First-principles data

Calculations on a C atom (bonded to H and 2 O) of intact adsorbed HCOOH on bare Pd(111) surface (coverage 0.95 per nm²) with RPBE ΔSCF on r2SCAN+rVV10 geometries (remark: not checked against measurements) yield a ΔBE(C 1s) vs. C bonded to H and 2 O in HCOOH(g) (adsorbate-free surface work function added) of -3.01 eV.

With HSE06 ΔSCF, we obtain for a C atom (bonded to 1 C at 1.57 Å and 3 Si at 1.91 to 1.96 Å; 1.7 Å from the defect's centre; 5.2 Å into the 4H-SiC from the interface) at a Si vacancy (charge +1; spin moment 1 μB; 5.3 Å into the 4H-SiC from the interface) in a stack of 4H-SiC(112̄0) with an overlayer of SiO₂ (remark: atoms' shifts narrowly missed their lab check; one small model of the interface; the mean of any spin-split line; atoms move off their sites) a ΔE_B(C 1s) relative to the same atom in the defect-free system of 1.13 eV.

Calculations on a C atom (in C2H5; bonded to 3 H and C) of reacted AlEt3 (split into C4H10Al (on Cu and O) and C2H5O (with O from the slab, with no bond to the surface)) on Cu₂O(111) (clean surface) (coverage 0.81 per nm²) with HSE06 ΔSCF on r2SCAN+rVV10 geometries (remark: not checked against measurements; another termination may be more stable; the surface is metastable, as it has a lower form; other products may be lower) yield a C 1s binding energy shift relative to C bonded to 3 H and C in gas-phase AlEt3 of -0.32 eV.

With HSE06 ΔSCF on r2SCAN+rVV10 geometries, we obtain for a C atom (bonded to 2 H and C) of intact adsorbed C2H4 on monoclinic HfO₂(001) after fluorination, with 7.6 F atoms/nm² in bridge sites (coverage 0.95 per nm²) (remark: not checked against measurements; one of several forms of this termination; the surface is metastable, as it has a lower form) a C 1s BE shift (reference: C attached to C and 2 H in C₂H₄ vapor) of -0.05 eV.

Calculations on a C atom (in C4H10Ga; bonded to 2 H, C and Ga; one of 2 alike) of reacted GaEt3 (split into C4H10Ga (on As) and C2H5 (on Ga)) on GaAs(110) (clean surface) (coverage 0.74 per nm²) with HSE06 ΔSCF on r2SCAN+rVV10 geometries (remark: not checked against measurements; other products may be lower) yield a CLS of C 1s relative to C bonded to 2 H, C and Ga in triethylgallium vapour of -0.68 eV.

With r2SCAN ΔSCF on r2SCAN+rVV10 geometries, we obtain for a C atom (in C2H5; bonded to 3 H and C; one of 2 alike) of the adsorbed product of the step ZnEt* → Zn* + Et* (earlier: ZnEt2 dissociates at its bond to Et) on bare Rh(111) surface (coverage 1.01 per nm²) (remark: not checked against measurements; the product may have lower forms) a C 1s CLS (reference: C bonded to 3 H and C in gas-phase Et2Zn, work function φ of the adsorbate-free surface added) of -1.36 eV, an initial-state part of the C 1s shift (relative to C bonded to 3 H and C in gaseous ZnEt2, after adding the adsorbate-free surface's work function) of 1.13 eV and a final-state (screening) part of the C 1s shift (relative to C bonded to 3 H and C in gaseous ZnEt2, after adding the adsorbate-free surface's work function) of -2.49 eV.

With HSE06 ΔSCF on r2SCAN+rVV10 geometries, we obtain for a C atom (in a molecule with no bond to the surface; bonded to H and 2 C; one of 5 alike) of intact adsorbed aniline on amorphous Si₃N₄ bearing 4.3 NH₂ groups and 4.3 NH groups per square nanometer (coverage 0.86 per nm²) (remark: not checked against measurements; one small patch, and a learned potential made the glass; the surface is metastable, as it has a lower form) a C 1s binding energy shift referenced to the C bonded to H and 2 C in gas-phase C6H5NH2, average of 5 such atoms of -1.32 eV.

Calculations on a C atom (in a molecule with no bond to the surface; bonded to 2 O and C) of intact adsorbed tBuCOOH on α-cristobalite SiO2(101) with 2.4 OSiMe3 and 2.4 OH per nm² (coverage 0.61 per nm²) with HSE06 ΔSCF on r2SCAN+rVV10 geometries (remark: not checked against measurements; one of several forms of this termination; at best metastable, as a reacted form is lower) yield a core-level C 1s binding-energy shift (relative to C bonded to 2 O and C in gaseous tBuCOOH) of -0.86 eV.

With PBEsol ΔSCF on r2SCAN geometries, we obtain for a complex of a substitutional C impurity at the N site and a substitutional Si impurity at the B site in cubic BN (F4̄3m, cubic) (charge 0, atom: C with 3 B at 1.55 Å and 1 Si at 1.69 Å, part of the defect) (remark: such values missed their lab check) a C 1s BE shift referenced to the carbon-on-nitrogen defect with charge -1 of 1.13 eV.

With r2SCAN ΔSCF on r2SCAN+rVV10 geometries, we obtain for a C atom (bonded to H, N and C; one of 2 alike) of intact adsorbed pyridine on In₀.₅Ga₀.₅As(110) (clean surface) (coverage 0.69 per nm²) (remark: not checked against measurements; the alloy is an ordered stand-in; less sure, as electrons probably drifted into a level that the hole pulls down) a ΔBE(C 1s) relative to C bonded to H, N and C in gaseous pyridine of -0.45 eV and a final-state (screening) part of the C 1s shift (relative to C bonded to H, N and C in gaseous pyridine) of -2.14 eV.

Calculations on a C atom (bonded to 3 H and N; one of 8 alike) of intact adsorbed Zr(NMe2)4 on silicon (100) surface (2×1) whose dimers each carry one hydrogen atom and one OH group, with all the groups on the same side of the row (coverage 0.85 per nm²) with r2SCAN ΔSCF on r2SCAN+rVV10 geometries (remark: not checked against measurements; the surface is metastable, as it has a lower form; at best metastable, as a reacted form is lower) yield a ΔBE C 1s vs. isolated Zr(NMe2)4 molecule (C bonded to 3 H and N, 8-atom average) of -1.31 eV, an initial-state part of the C 1s shift (relative to C bonded to 3 H and N in gaseous Zr(NMe2)4, a mean over 8 such atoms) of 0.13 eV and a screening contribution to the C 1s CLS vs. C bonded to 3 H and N in gas-phase tetrakis(dimethylamido)zirconium, mean of 8 such atoms of -1.44 eV.

Calculations on a C atom (in C11H19O2; bonded to O and 2 C; one of 2 alike) of reacted 2,2,6,6-tetramethyl-3,5-heptanedione (enol) (split into C11H19O2 (on Zr) and H (on O)) on hydroxylated monoclinic ZrO2(-111), with 4.5 bridging OH per nm² (coverage 0.56 per nm²) with HSE06 ΔSCF on r2SCAN+rVV10 geometries (remark: not checked against measurements; other products may be lower; less sure, as electrons probably drifted into a level that the hole pulls down) yield a core-level C 1s binding-energy shift (relative to C bonded to O and 2 C in gaseous Hthd, a mean over 2 such atoms) of -0.76 eV.

Calculations on a C atom (bonded to 3 H and N; one of 4 alike) of intact adsorbed SiH2(NMe2)2 on bare Mo(110) surface (coverage 0.89 per nm²) with RPBE ΔSCF on r2SCAN+rVV10 geometries (remark: not checked against measurements) yield a core-level C 1s binding-energy shift (relative to C bonded to 3 H and N in gaseous SiH2(NMe2)2, after adding the adsorbate-free surface's work function) of -0.92 eV.

With HSE06 ΔSCF on r2SCAN+rVV10 geometries, we obtain for a C atom (in C4H10AlO; bonded to 3 H and C; one of 2 alike) of the adsorbed product of the step O-H* + AlMe2(OiPr) → O-AlMe(OiPr)* + CH4 on Ge(100)-(2×1), with one OH and one H on each dimer, and every OH on the same side of the row (coverage 0.78 per nm²) (remark: not checked against measurements; the product may have lower forms) a C 1s core-level shift (CLS) referenced to the C atom with 3 H and one C as neighbors in an isolated AlMe2(OiPr) molecule of -1.13 eV.

Calculations on a C atom (bonded to 3 H and N; C-N 1.47 Å; one of 2 alike) of intact adsorbed HfCp(NMe2)3 on hydroxyl-covered wurtzite-type ZnO(0001) bearing 5.6 bridge-bonded OH groups per square nanometer (coverage 0.92 per nm²) with PBEsol ΔSCF on r2SCAN+rVV10 geometries (remark: not checked against measurements; the slab has an unscreened polarization field; partly dissociated, with a bond stretched by over 18%; a bond of the surface opens) yield a C 1s CLS (reference: C bonded to 3 H and 1 N in CpHf(NMe2)3 gas) of -2.50 eV.

With RPBE ΔSCF on r2SCAN+rVV10 geometries, we obtain for a C atom (bonded to 3 H and O; one of 3 alike) of intact adsorbed Si(nPr)(OMe)3 on bare Ru(0001) surface (coverage 0.63 per nm²) (remark: not checked against measurements) a core-level C 1s binding-energy shift (relative to C bonded to 3 H and O in gaseous Si(nPr)(OMe)3, a mean over 3 such atoms, after adding the adsorbate-free surface's work function) of -0.84 eV.

With PBEsol ΔSCF on r2SCAN+rVV10 geometries, we obtain for a C atom (in a molecule with no bond to the surface; bonded to H, C and 2 Co) of intact adsorbed dicobalt hexacarbonyl tert-butylacetylene on α-Al₂O₃ (0001) (hydroxylated, bridging OH: 15.3 nm⁻²) (coverage 0.73 per nm²) (remark: not checked against measurements) a core-level C 1s binding-energy shift (relative to C bonded to H, C and 2 Co in gaseous CCTBA) of -1.25 eV.

With PBEsol ΔSCF on r2SCAN+rVV10 geometries, we obtain for a C atom (in C2H6GaO3; bonded to 3 H and Ga) of the adsorbed product of the step O-GaMe2* + O3 → O-GaMe(OOOMe)* (earlier: GaMe3 binds at O-H and loses Me as CH4) on β-phase Ga₂O₃ (010) facet with a hydroxyl layer of 5.8 terminally bound and 5.8 bridge-bonded OH per nm² (coverage 0.73 per nm²) (remark: not checked against measurements; the product may have lower forms) a C 1s core-level shift relative to C bonded to 3 H and Ga in gas-phase GaMe3 of -0.17 eV.

With PBEsol ΔSCF on r2SCAN+rVV10 geometries, we obtain for a C atom (bonded to H and 2 C, and to 2 W of the surface) of intact adsorbed ZrCp(NMe2)3 on bare W(110) surface (coverage 0.88 per nm²) (remark: not checked against measurements; partly dissociated, with a bond stretched by over 18%) a core-level C 1s binding-energy shift (relative to C bonded to H, 2 C and Zr in gaseous ZrCp(NMe2)3, after adding the adsorbate-free surface's work function) of -0.22 eV.

Calculations on a complex of a substitutional C impurity at the O site and a substitutional Si impurity at the Hf site in ordered Hf₀.₅Zr₀.₅O₂ (Pc, monoclinic) (polar orthorhombic phase, Hf and Zr in alternate (001) planes, charge +2, on the O site with 2 Hf at 2.12 to 2.24 Å and 2 Zr at 2.15 to 2.26 Å, atom: C with 2 O at 1.45 to 1.50 Å, 1 Si at 1.87 Å and 2 Zr at 2.43 to 2.82 Å, part of the defect) with PBEsol ΔSCF on r2SCAN geometries (remark: such values missed their lab check) yield a C 1s BE shift referenced to the carbon-on-oxygen defect with charge -2 of 5.75 eV.

Calculations on a C atom (in C4H12N2Ti; bonded to 3 H and N; C-N 1.44 Å; one of 3 alike) of the adsorbed product of the step Ti(NMe2)3* → Ti(NMe2)2* + NMe2* (earlier: Ti(NMe2)4 dissociates at its bond to NMe2) on bare Cu(111) surface (coverage 1.14 per nm²) with PBEsol ΔSCF on r2SCAN+rVV10 geometries (remark: not checked against measurements; the product may have lower forms) yield a core-level C 1s binding-energy shift (relative to C bonded to 3 H and N in gaseous Ti(NMe2)4, a mean over 8 such atoms, after adding the adsorbate-free surface's work function) of -0.18 eV.

With HSE06 ΔSCF on r2SCAN+rVV10 geometries, we obtain for a C atom (bonded to 3 H and In; C-In 2.11 Å) of intact adsorbed InMe3 on AlN(0001) with a 3:4 ratio of adsorbed F to top-layer Al (coverage 1.00 per nm²) (remark: not checked against measurements; the slab has an unscreened polarization field; partly dissociated, with a bond stretched by over 18%; at best metastable, as a reacted form is lower; a bond of the surface opens) a shift in carbon 1s binding energy from that of carbon bonded to 3 H and In in trimethylindium vapour of 1.35 eV.

With PBEsol ΔSCF on r2SCAN+rVV10 geometries, we obtain for a C atom (in C6H6N; bonded to H and 2 C; one of 5 alike) of the adsorbed product of the step OH* + aniline → NHPh* + H2O on hydroxyl-covered MgO(111) bearing 13.1 bridge-bonded OH per nm² (coverage 1.09 per nm²) (remark: not checked against measurements; the product may have lower forms) a core-level C 1s binding-energy shift (relative to C bonded to H and 2 C in gaseous aniline, C-C 1.39 to 1.40 Å) of -2.84 eV.

Calculations on a C atom (in C6H18HfN3; bonded to 3 H and N; one of 6 alike) of the adsorbed product of the step O-H* + Hf(NMe2)4 → O-Hf(NMe2)3* + HNMe2 on OH-covered 4H-SiC (0001) face (one OH per topmost silicon atom) (coverage 1.02 per nm²) with r2SCAN ΔSCF on r2SCAN+rVV10 geometries (remark: not checked against measurements; an idealized termination; the product may have lower forms) yield a core-level shift of C 1s, referenced to C bonded to 3 H and N in isolated Hf(NMe2)4, mean of 8 such atoms of -0.92 eV, an initial-state part of the C 1s shift relative to C bonded to 3 H and N in gaseous Hf(NMe2)4, a mean over 8 such atoms of 0.11 eV and a final-state part of the C 1s binding-energy shift vs. the mean of 8 C atoms bonded to 3 H and N in gas-phase Hf(NMe2)4 of -1.03 eV.